First-principles data

Compound	Symmetry	System	Method	Remark	Result
Cd$_4$Te$_3$Se	R3m	absolute temperature 300 K	r2SCAN+rVV10	-	lattice thermal conductivity along the a axis 3.4 W/(m·K); b-axis lattice thermal conductivity 3.4 W/(m·K); c-axis lattice thermal conductivity 3.3 W/(m·K)
TiVF6	R-3	at 300 K	r2SCAN+U	-	lattice thermal conductivity along the a axis 5.6 W/(m·K); b-axis lattice thermal conductivity 5.6 W/(m·K); c-axis lattice thermal conductivity 7.9 W/(m·K)
LiNbO3-type ZnTiO$_3$	-	absolute temperature 300 K	r²SCAN	-	lattice thermal conductivity along the a axis 5.2 W/(m·K); b-axis lattice thermal conductivity 5.2 W/(m·K); c-axis lattice thermal conductivity 5.7 W/(m·K)
Mn$_2$CrSe$_6$	C2/m	absolute temperature 600 K	r2SCAN+rVV10	metallic, and in good metals electrons carry most of the heat; the lattice part leaves out scattering by electrons, so may be too high	lattice thermal conductivity along the a axis 3.9 W/(m·K); b-axis lattice thermal conductivity 8.4 W/(m·K); c-axis lattice thermal conductivity 3.3 W/(m·K)
Fe$_3$TeO$_8$	P2	absolute temperature 600 K	r2SCAN+U	-	lattice thermal conductivity κ$_L$ 5.3 W/(m·K); κ$_L$ (isotopically pure) 5.4 W/(m·K); phonon thermal conductivity for a grain size of 100 nm 4.1 W/(m·K); lattice thermal diffusivity (D$_{lat}$) 1.5 mm²/s; volumetric specific heat at constant volume 3.66 MJ/(m³ K); anharmonic linewidth/frequency (heat-capacity-weighted, %) 2.9
Sr$_2$GeO$_4$	Fddd	absolute temperature 600 K	r²SCAN	-	lattice thermal conductivity κ$_L$ 2.6 W/(m·K); κ$_L$ (isotopically pure) 2.6 W/(m·K); phonon thermal conductivity for a grain size of 100 nm 2.2 W/(m·K); lattice thermal diffusivity (D$_{lat}$) 1.1 mm²/s; volumetric specific heat at constant volume 2.42 MJ/(m³ K); anharmonic linewidth/frequency (heat-capacity-weighted, %) 6.2
CaFe2O4-type BaHo$_2$O$_4$	-	absolute temperature 300 K	r²SCAN	-	lattice thermal conductivity along the a axis 4.7 W/(m·K); b-axis lattice thermal conductivity 9.9 W/(m·K); c-axis lattice thermal conductivity 4.2 W/(m·K)
δ-TaNi$_3$	-	absolute temperature 300 K	r²SCAN	metallic, and in good metals electrons carry most of the heat; the lattice part leaves out scattering by electrons, so may be too high	lattice thermal conductivity κ$_L$ 9.4 W/(m·K); κ$_L$ (isotopically pure) 9.8 W/(m·K); phonon thermal conductivity for a grain size of 100 nm 6.8 W/(m·K); lattice thermal diffusivity (D$_{lat}$) 2.9 mm²/s; volumetric specific heat at constant volume 3.21 MJ/(m³ K); anharmonic linewidth/frequency (heat-capacity-weighted, %) 0.75
YAgSe$_2$	P2$_1$2$_1$2$_1$	absolute temperature 300 K	r²SCAN	-	lattice thermal conductivity κ$_L$ 0.88 W/(m·K); κ$_L$ (isotopically pure) 0.88 W/(m·K); phonon thermal conductivity for a grain size of 100 nm 0.71 W/(m·K); lattice thermal diffusivity (D$_{lat}$) 0.55 mm²/s; volumetric specific heat at constant volume 1.61 MJ/(m³ K); anharmonic linewidth/frequency (heat-capacity-weighted, %) 5.9
BaBAsS4	Pnma	at 300 K	r2SCAN+rVV10	-	lattice thermal conductivity κ$_L$ 1.8 W/(m·K); κ$_L$ (isotopically pure) 1.8 W/(m·K); phonon thermal conductivity for a grain size of 100 nm 1.4 W/(m·K); lattice thermal diffusivity (D$_{lat}$) 1.3 mm²/s; volumetric specific heat at constant volume 1.42 MJ/(m³ K); anharmonic linewidth/frequency (heat-capacity-weighted, %) 2.5
LiBiPd$_2$O$_4$	P4/nmm	absolute temperature 300 K	r²SCAN	-	lattice thermal conductivity κ$_L$ 13 W/(m·K); κ$_L$ (isotopically pure) 14 W/(m·K); phonon thermal conductivity for a grain size of 100 nm 6.4 W/(m·K); lattice thermal diffusivity (D$_{lat}$) 5.4 mm²/s; volumetric specific heat at constant volume 2.46 MJ/(m³ K); anharmonic linewidth/frequency (heat-capacity-weighted, %) 0.77
gurimite (Ba$_3$V$_2$O$_8$)	-	absolute temperature 300 K	r²SCAN	-	lattice thermal conductivity along the a axis 0.97 W/(m·K); b-axis lattice thermal conductivity 0.97 W/(m·K); c-axis lattice thermal conductivity 1.1 W/(m·K)
RbVF$_4$·2H$_2$O	C2/c	absolute temperature 300 K	r2SCAN+U	-	lattice thermal conductivity along the a axis 1.2 W/(m·K); b-axis lattice thermal conductivity 0.70 W/(m·K); c-axis lattice thermal conductivity 0.93 W/(m·K)
GaCrV$_3$Se$_8$	R3m	absolute temperature 300 K	r²SCAN	-	lattice thermal conductivity along the a axis 5.9 W/(m·K); b-axis lattice thermal conductivity 5.9 W/(m·K); c-axis lattice thermal conductivity 5.9 W/(m·K)
BiAlCrO$_6$	P4$_2$nm	absolute temperature 300 K	r²SCAN	-	lattice thermal conductivity along the a axis 9.3 W/(m·K); b-axis lattice thermal conductivity 9.3 W/(m·K); c-axis lattice thermal conductivity 9.5 W/(m·K)
HfVBr$_6$	P$\bar{3}$1m	absolute temperature 600 K	r2SCAN+U+rVV10	-	lattice thermal conductivity κ$_L$ 1.1 W/(m·K); κ$_L$ (isotopically pure) 1.1 W/(m·K); phonon thermal conductivity for a grain size of 100 nm 0.95 W/(m·K); lattice thermal diffusivity (D$_{lat}$) 0.83 mm²/s; volumetric specific heat at constant volume 1.37 MJ/(m³ K); anharmonic linewidth/frequency (heat-capacity-weighted, %) 5.6